RPBE predicts that the oxygen monovacancy in the near-interface region of nitrogen-incorporated SiO2 on the 4H-SiC polar faces (5.6 Å into the amorphous SiO2 from interface 1, the Si face, (0001), of 4H-SiC against nitrided SiO2, total charge 0, reaction: Si-Si + HF → Si-F + H-Si) (remark: one path at one site in one model; may include a change elsewhere in the stack; more than one step, with one saddle converged; not checked against measurements) has a ΔE_TS vs. neutral site + HF(g) of 1.74 eV.

DFT (r2SCAN) predicts that a cadmium vacancy defect (VCd) in zinc-blende cadmium(II) telluride [F-43m, No. 216] (in its lowest form at each charge) (remark: not checked against measurements) has a relaxation volume of the defect with charge 0 of -8.9 Å³, a biaxial strain coefficient of the defect formation energy ((001) plane, tensile positive), lowest value over all orientations, charge state 0 of -12 meV/%, a maximum dE_f/dε over defect orientations for biaxial tensile strain in the (001) plane, charge state 0 of 68 meV/%, a strain derivative of the defect formation energy for uniaxial stress along [110] (tensile strain positive), charge state 0, minimum over defect orientations of -6 meV/% and a strain derivative of the defect formation energy for uniaxial stress along [110] (tensile strain positive), charge state 0, maximum over defect orientations of 53 meV/%.

transition-state theory on PBEsol with r2SCAN+rVV10's prefactor predicts that Mn/Cu(110) (single adatom, 3% biaxial compression) (remark: not checked against measurements) has a jump rate per path along the easiest diffusion direction at 25 °C of 2.4e+09 s⁻¹, a jump rate per path along the easiest diffusion direction at 100 °C of 9.4e+09 s⁻¹ and a jump rate per path along the easiest diffusion direction at 250 °C of 4.4e+10 s⁻¹.

r2SCAN on r2SCAN+rVV10 geometries gives a C atom (bonded to 2 H and 2 C; one of 2 alike) of intact adsorbed (benzene)(1,3-cyclohexadiene)ruthenium on bare RuAl(110) (coverage 1.00 per nm²) (remark: partly dissociated, with a bond stretched by over 18%; at best metastable, as a reacted form is lower) a ground-state QTAIM charge of C of -0.01 e, a final-state Bader charge of C, including the core-hole charge of -1.06 e and a max–min spread in initial-state C 1s chemical shifts among like atoms of 0.16 eV.

HSE06 on r2SCAN geometries predicts that Al-site Co at a c-type TSD in AlN (aluminium nitride) [P6_3mc, No. 186] (Burgers vector [0001], line along [0001], lowest core structure found, one defect per 10.0 Å of line) (remark: the same calculation in r2SCAN missed its lab check in Si) has a defect–dislocation interaction energy, attraction counted as positive, Fermi energy 1.8 eV above the valence band edge of 2.05 eV and a defect–dislocation interaction energy, attraction counted as positive, Fermi energy 3.94 eV above the valence band edge of 1.75 eV.

r2SCAN on PBEsol geometries gives amorphous Ni30Al45C25 (melt-quenched) (remark: some light atoms bonded to each other; not fully relaxed; a learned potential made the glass) a N(E_F) of 0.26 states/(eV atom).

ωB97M-V/C-PCM//B3LYP-D4 predicts that the aqueous cleavage of the Si-H bond of SiH3-H by NH2O⁻ (3 further explicit waters, etchant at 1 mol/L, associative path) (remark: this method missed its lab check) has a Gibbs energy of activation at 25 °C taken as the largest increase from the reactants or any preceding minimum of 62.4 kJ/mol and a per-bond log10 TST rate (rate in s⁻¹) for 1 M etchant at T = 25 °C of 1.9.

rev-vdW-DF2 gives SiH3N(CH3)2 adsorbed on Si-terminated C54-TiSi2(111) precovered with 3.9 (Cp) per nm² (1.82 nm² cell) (remark: this method missed its lab check on clean surfaces; it may split as it lands; an adsorbed state may be short-lived; the layer has a lower arrangement that the search missed; the clean surface's cell may differ in width; it binds differently on the clean surface) an E_ads − E_ads(clean surface), positive if weaker of 0.62 eV.